Within r2SCAN meta-GGA, the (110) face of MoPt2-type VPt2 (space group Immm) (thickness t = 8.9 Å) is found to have a vacuum work function of 5.19 eV.
Within r2SCAN meta-GGA, Cd2SSe (space group P3m1) is found to have a unit-cell edge length a of 4.248 Å and a c-axis lattice parameter of 20.84 Å.
ThGeO4 (space group I4_1/amd) was studied in r2SCAN meta-GGA, where its B_0 equals 169 GPa. As measured, it has a bulk modulus of 186 GPa (zircon).
Within r2SCAN meta-GGA, a neutral Pd-on-Hg antisite in potarite (PdHg) (space group P4/mmm) (32-atom cell) is found to have a D(E) averaged from about 0.4 eV below to about 0.4 eV above E_F of 0.277 states/eV per atom.
The (110) face of B3 AlAs (thickness t = 10.0 Å) was studied in PBE+D3(BJ), where its conduction band minimum below the vacuum level equals 4.53 eV. Experiment gives AlAs (F-43m) an electron affinity of 3.5 eV (approximate value).
ZrTiSi4 (space group Amm2) was studied in DFT-LDA, where its D(E) averaged from about 0.2 eV below to about 0.2 eV above E_F equals 0.238 states/eV per atom.
The (001) face of WGe2 (space group I4/mmm) (thickness t = 8.2 Å) was studied in DFT (PBEsol), where its E_surf equals 1.78 J/m2.
Within HSE06@PBE, the (001) surface of BaMoS4 (space group I41/a) (12.2 Å film) is found to have a conduction band minimum below the vacuum level of 4.13 eV.
A Si-for-Ge substitution in IrPdGe (space group P4/nmm) (1 of 8 replaced) was studied in optB88-vdW (remark: doubtful: it includes the strain energy of another functional's geometry), where its substitution energy E_sub equals -0.90 eV.
The (001) face of pyrite-type ZnS2 (thickness t = 12.0 Å) was studied in DFT (PBE), where its ⟨d_NN⟩ equals 2.209 Å, its film thickness measured between the outermost atomic centers equals 10.47 Å and its shortest interatomic distance d_min equals 2.082 Å.
Within PET-MAD-S 1.6 (machine-learned potential), an Al-for-Cd substitution in CdHgSe2 (space group P3m1) (1 of 9 replaced) is found to have a substitution energy E_sub of -0.67 eV.
Within DFT (PBEsol), a 2D slab of BiSb3O2S4 (remark: doubtful) is found to have an ionization potential (IP) of 5.42 eV.
Within DFT (PBEsol), a neutral Ir vacancy in IrO2 (space group P42/mnm) (24-atom cell) is found to have an average outward movement of the atoms coordinating the defect site of 0.096 Å and a max. displacement of host atoms of 0.134 Å.
The (001) face of B1 TiC (thickness t = 17.2 Å) was studied in r2SCAN meta-GGA, where its E_surf equals 1.78 J/m2. Experimentally, TiC (Fm-3m) has a mean surface energy of 1.19 J/m² (polycrystal).
Cd2ZnTe3 (space group C2) was studied in DFT (PBEsol), where its unit-cell edge length a equals 14.14 Å, its b-axis lattice constant equals 6.346 Å, its c-axis lattice parameter equals 8.983 Å, its mass density equals 5.836 g/cm³, its ⟨d_NN⟩ equals 2.704 Å and its angle β between the conventional lattice vectors a and c equals 108.1 deg.
The (010) surface of TiSi (space group Cmmm) (16.5 Å film) was studied in PW91 (remark: doubtful: it includes the strain energy of another functional's geometry), where its E_surf equals 1.09 J/m2.
Within r2SCAN meta-GGA, a film, in (110) orientation, of TaNi2 (approximately 11 Å thick, with Fe on the outermost Ni sites) is found to have a total magnetic moment per atom of 0.49 μ_B/atom.
Within DFT-LDA, Ga2TeSe (space group P6_3mc) (remark: without LO-TO splitting) is found to have a maximum zone-center phonon frequency (no LO-TO splitting) of 296 1/cm.
The (100) face of V3B2 (space group P4/mbm) (thickness t = 11.5 Å) was studied in DFT (PBE), where its ⟨d_NN⟩ equals 2.047 Å, its film thickness measured between the outermost atomic centers equals 10.33 Å and its shortest interatomic distance d_min equals 1.726 Å.
A S-for-I substitution in Rb2BrI (space group P4/mmm) (1 of 8 replaced) was studied in DFT (PBEsol), where its unit-cell edge length a equals 4.984 Å, its c-axis lattice parameter equals 7.057 Å, its ⟨d_NN⟩ (dopant site, 6-fold coordination) equals 3.397 Å and its ΔV_atom/V_atom equals -1.782 %.
The (100) surface of Ni2GeSi (space group P21) (13.8 Å film) was studied in MACE-MPA-0 (machine-learned potential), where its E_surf equals 0.72 J/m2.
Within r2SCAN+D3(BJ), a 2D slab of NiGa2S4 (space group P-3m1) (1L) (remark: not the ground state) is found to have an ionization potential (IP) of 4.84 eV.
Within SevenNet-l3i5+D3(BJ) (machine-learned potential), the (100) face of InGaPAs (space group Pmn2_1) (thickness t = 4.1 Å) is found to have an E_surf of 0.70 J/m2.
Within PBE+D3(BJ), a neutral Nb antisite on the W site in WNbS2Se2 (space group P-6m2) (cell size N_atoms = 24) is found to have an average outward movement of the atoms coordinating the defect site of 0.029 Å and a max. displacement of host atoms of 0.032 Å.
Within DFT (PBEsol), rock salt RbH (space group Fm-3m) is found to have a static dielectric constant ε_0 of 8.4.
Within DFT-LDA, a P-for-Si substitution (site 4 of 9) in GeSi9 (space group R3m) (1 of 27 replaced) (remark: doubtful: it includes the strain energy of another functional's geometry) is found to have a substitution energy E_sub of 0.20 eV.
Within LAK, the (100) surface of BaS2 (space group Cmmm) (8.6 Å film) is found to have an ionization potential (IP) of 3.64 eV.
Within r2SCAN+D3(BJ)-ATM, a Ge-for-N substitution (site 2 of 6) in InScN2 (space group Cm) (1 of 18 replaced) (remark: doubtful: it includes the strain energy of another functional's geometry) is found to have a substitution energy E_sub of 4.09 eV.
The (11-20) face of PbSnSe2 (space group R-3m) (thickness t = 8.5 Å) was studied in DFT (PBEsol), where its conduction band minimum below the vacuum level equals 3.80 eV.
Within PBE+D3, a Pb-for-Al substitution in InAlTe3 (space group R-3) (1 of 6 replaced) is found to have a D(E) averaged from about 0.4 eV below to about 0.4 eV above E_F of 0.190 states/eV per atom.
Within DFT (PBE), SnGeSi14 (space group Cm) is found to have a calculated band gap E_g of 0.30 eV.
A Se-for-P substitution in KTiPBr2 (space group P-6m2) (1 of 7 replaced) was studied in r2SCAN meta-GGA, where its unit-cell edge length a equals 4.212 Å, its c-axis lattice parameter equals 9.327 Å, its ⟨d_NN⟩ (dopant site, 3-fold coordination) equals 2.544 Å and its ΔV_atom/V_atom equals 0.639 %.